First-principles data

amorphous GeO2, one H2O molecule by transition-state theory on PBE0-D3(BJ) on r2SCAN+rVV10 geometries (remark: not checked against measurements; a learned potential made the glass; may hold only below about 10^-1 Pa; uncertain by an order of magnitude or more; a real film may be far more permeable; in some cells what the saddle joins is unconfirmed, or one of the path's saddles is unconfirmed, so the barrier may be too low, or a lower path may be missing, or the gas only turns or shifts at the saddle) => log10 of the permeability in mol/(m s Pa) (dilute gas, 25 °C, median over 5 cells) -16.5
hexagonal BN, B-on-N antisite defect paired with an O atom occupying a N lattice site (B_{N}–O_{N}), at the measured lattice, charge -1, atom: N with 3 B at 1.42 to 1.53 Å, 2.8 Å from the defect by r2SCAN meta-GGA => Bader charge of N (ground state) -2.21 e, change in the Bader charge of N (from the perfect crystal) 0.01 e
hafnium oxide HfO2 in Pca21, Ti atom occupying a Hf lattice site paired with an O self-interstitial (Ti_{Hf}–O_{i}), charge -1, spin 1/2, about C1 symmetry, nucleus: Hf with 8 O at 2.08 to 2.46 Å, 2.09 Å from the atom with the most spin by HSE06 hybrid DFT (remark: this charge is never the stable one; the electron may be partly the host's own; the isotropic part lacks core polarization) => principal ¹⁷⁷Hf hyperfine value (smallest in size) -22.3 MHz, principal ¹⁷⁷Hf hyperfine value (middle in size) -24.4 MHz, principal ¹⁷⁷Hf hyperfine value (largest in size) -25.2 MHz
InSb:Si (F-43m, N_Si = 9.0×10²⁰ cm⁻³, 6.25% of In sites), periodically repeated neutral impurity, at the pure host's r2SCAN+rVV10 lattice constants, SOC not included by r2SCAN meta-GGA (remark: the same calculation in HSE06 missed its lab check; the Fermi level is uncertain; the doped cell's gap is inverted; the sampled k-points may miss some valleys) => Fermi level above the valence band edge 1.033 eV, rise of the absorption edge 1.001 eV
Hf in P63/mmc, under uniaxial tension along [2-1-10], all other stress components relaxed by RPBE => true tensile stress (at 10% tensile strain) 4.83 GPa
Janus monolayer of SnS-type Sn2STe with the SnS half above and the SnTe half below, in a form that is relaxed from a start with the two planes slid opposite ways, and the metals close together between the chalcogens, on the polar form's lattice by DFT (PBEsol) (remark: not checked against measurements) => energy relative to the polar form 91.41 meV per 4-atom cell
monoclinic Ga2O3, Si atom occupying a Ga lattice site paired with a Zn atom occupying a Ga lattice site (Si_{Ga}–Zn_{Ga}), charge 0, on the Ga site with 4 O at 1.84 to 1.87 Å, atom: Si with 4 O at 1.62 to 1.67 Å, part of the defect by r2SCAN ΔSCF (remark: such values missed their lab check; the frozen core may make Si's shifts 10 to 20% too large) => core-level Si 2p binding-energy shift (relative to Si on Ga's site at charge +1) -0.52 eV, initial-state part of the Si 2p shift (relative to Si on Ga's site at charge +1) -0.52 eV, final-state (screening) part of the Si 2p shift (relative to Si on Ga's site at charge +1) 0.00 eV
clean Mo(110) surface, one impact of a neutral 50 eV Ar atom, incidence angle 0° from the normal, aiming point displaced 0.1 Å from the centre of the widest gap between the outermost atoms, closest approach of the incident line 1.56 Å to one topmost Mo and 1.72 Å to another, substrate temperature 0 K by r2SCAN molecular dynamics (remark: one trajectory, not a mean) => greatest depth of the Ar (below the host's highest atom, negative above it) 0.93 Å, closest approach of the projectile to any Mo atom 1.47 Å, greatest recoil energy of any of the slab's Mo atoms 19.11 eV
the aqueous oxidation of the Si-Si bond of SiH(OH)-SiH2 in the ring SiH(OH)(SiH2)3 (a cluster model of amorphous silicon) by H2O2, 3 further explicit waters, etchant at 1 mol/L, an alternative to the lowest path found, one-step oxidation by PBE0-D3(BJ)/SMD//B3LYP-D4 (remark: this method missed its lab check) => Gibbs energy barrier at 25 °C (largest rise from the reactants or any minimum reached first) 67.3 kJ/mol
fluorinated monoclinic ZrO2(-111), with 18.0 F per nm², reaction Zr(acac)4* → Zr vacancy + Zr(acac)4(g) at a top Zr atom (originally bonded to 6 F; already out on the surface, 6.4 Å from its lattice site), in a rebuilt form of the surface, 1.33 nm² cell by ωB97M-V//r2SCAN+rVV10 (remark: not checked against measurements; a state may be metastable; crowded by its periodic images; the surface has many rebuilt forms, and lower ones may exist; the surface is metastable, as it has a lower form) => desorption energy of the etch product 3.83 eV
non-crystalline SiBCN with 8 atom % H (represented by Si28B24N54C8H10), reaction B-N + CH3OH → B-OCH3 + H-N of one molecule with one B-N bond, one B–N bond (1.46 Å) chosen for a low-lying TS, with 2 N and 1 C around the attacked B, and 1 B and 2 Si around the leaving N, whose other bonds lie at 109° and 114° to it by rev-vdW-DF2 on r2SCAN+rVV10 geometries (remark: the same calculation in r2SCAN+rVV10 missed its lab check on reaction energies; the glass is a bond-switching model; this glass's gap and easiest reactions may be those of defects; the attacked bond doesn't fully break) => reaction energy (from the free gas and the empty glass, negative if favourable) -0.85 eV
HfSiO4 in I41/amd, Se on O's site by r2SCAN meta-GGA => local moment on the Se atom (charge +5, in its PAW sphere) 0.46 μB, local moment on the Se atom (charge +1, in its PAW sphere) 0.47 μB
magnesium oxide MgO in Fm-3m, Pb atom occupying a Mg lattice site (Pb_{Mg}), total magnetic moment 1 μB for q = +1 and 0 μB for q = 0 by DD-r2SCAN => transition level above valence band (+1/0) 4.21 eV, transition level below conduction band (+1/0) 4.41 eV
normal Si-O bond in the near-interface region of SiO2 on Si-strained Si0.5Ge0.5(001), 0.8 Å into the amorphous SiO2 from interface 1, total charge 0, reaction: Si-O + HF → Si-F + H-O by HSE06 hybrid DFT (remark: one path at one site in one model; an end point may not be fully relaxed; not checked against measurements) => energy of the initial state relative to the neutral site alone and HF in the gas 0.01 eV, energy of the transition state relative to the neutral site alone and HF in the gas 1.69 eV, energy of the final state relative to the neutral site alone and HF in the gas 1.31 eV
Ga-Zn-O in the amorphous phase (Ga:Zn at. ratio 2:1), Ga atom (bonded to 4 O; 3.15 Å from the defect) at an O vacancy (charge 0; the missing O was bonded to 2 Ga and 1 Zn; nearest metals Ga at 1.4 Å, Ga at 1.7 Å, Zn at 2.3 Å, Ga at 3.1 Å and Ga at 3.1 Å) by r2SCAN meta-GGA (remark: not checked against measurements; a learned potential made the glass; with the core hole its sign may differ) => initial-state Ga 1s binding-energy shift (relative to its element's mean in the defect-free film) 0.35 eV, initial-state Ga 1s binding-energy shift (relative to the same atom without the defect) 0.09 eV
gas-phase dissociative electron attachment e⁻ + Hf(OMe)4(OMe2) → Hf(OMe)3(OMe2) + OCH3⁻ by B2GP-PLYP-D3(BJ)//ωB97X-D3(BJ) (remark: not checked against measurements) => thermochemical threshold energy at 0 K 3.72 eV
hydroxylated hexagonal La2O3(0001) surface with 10.0 OH/nm², reaction O-H* + ZrCl4 → O-ZrCl3* + HCl (first ligand exchange), 1.20 nm² supercell by r2SCAN+rVV10 (remark: not checked against measurements; a more strongly bound state lies off this path; other bonds change too) => adsorption energy before reaction (negative if bound) -3.68 eV
zincblende SZn, Ag atom occupying a Zn lattice site (Ag_{Zn}), lowest formation energy configuration for each q by DD-r2SCAN (remark: not checked against measurements) => relaxation volume (charge 0) 6.4 Å³, slope of the formation energy with tensile biaxial strain in the (001) plane (charge 0, minimum over orientations) -82 meV/%, slope of the formation energy with tensile biaxial strain in the (001) plane (charge 0, maximum over orientations) 3 meV/%, slope of the formation energy with tensile strain under uniaxial stress along [110] (charge 0, minimum over orientations) -42 meV/%, slope of the formation energy with tensile strain under uniaxial stress along [110] (charge 0, maximum over orientations) 1 meV/%
hexagonal GaN, Au atom occupying a Ga lattice site (Au_{Ga}), charge -1, spin 1/2, about C3v symmetry, nucleus: Au with 4 N at 2.15 to 2.22 Å, part of the defect and with the most spin by DD-PBE0 on HSE06 geometries => net spin on the atom (in its Voronoi cell) 0.408 electrons
bare buckled-dimer Si(100), p(2×2) cell, following iodine adsorption to 1.7 × 10¹⁴ cm⁻², 1.18 nm² supercell by HSE06//r2SCAN+rVV10 (remark: r2SCAN+rVV10 missed its lab check on level shifts) => highest occupied level of the slab's upper half (relative to vacuum) -5.67 eV, lowest unoccupied level of the slab's upper half (relative to vacuum) -4.76 eV
subsurface interstitial H under the Si-terminated Mo3Si(110) surface, the most weakly bound atom of an adsorbed layer of 10.3 H atoms/nm² (7 per cell), with the others left on the surface, most stable site up to 2.15 Å deep by r2SCAN+rVV10 on rescaled rev-vdW-DF2 geometries (remark: the same calculation in rev-vdW-DF2 missed its lab check on pure metals) => energy relative to H on the surface 0.69 eV
reaction Ti(CH3)Cl3* → Ti(CH2)Cl3* + H* on Al-terminated γ-TiAl(110) precovered with 6.6 C2H5 per nm², supercell area of 1.37 nm² by rev-vdW-DF2 (remark: the surface itself rearranges; the layer rearranges into a higher form than its reference, and a lower one may exist; may include a further rebuilding of the surface) => C-H distance in the transition state (breaking bond) 2.14 Å, magnitude of the transition state's imaginary frequency (rigid slab) 127 cm-1, net Bader charge on the adsorbate in the transition state -0.94 e, zero-point correction to the forward barrier -0.16 eV
bare Ni(111) surface, ordered monolayer of the phosphonic acid C11H25O3P (R-PO(OH)2 → RPO3H* + ½ H2, R = undecyl) by rev-vdW-DF2 (remark: not checked against measurements; a small difference, which magnifies errors) => reaction energy per added molecule (on going from 3.21 to 3.85 per nm², negative if favourable) -1.9 eV, reaction energy per added molecule (on going from 3.85 to 4.81 per nm², negative if favourable) -2.9 eV
reactant complex of the gas-phase protonolysis Ni(acac)2 + CH3CH(CH3)OH → Ni(CH3CH(CH3)O)(acac) + Hacac, triplet; Hacac: acetylacetone (enol), acac: acetylacetonate by r2SCAN-D4//ωB97X-D3(BJ) (ωB97X-V for some structures) (remark: not checked against measurements; a ground state's spin is unsure) => enthalpy at 298 K relative to the separated reactants -64.6 kJ/mol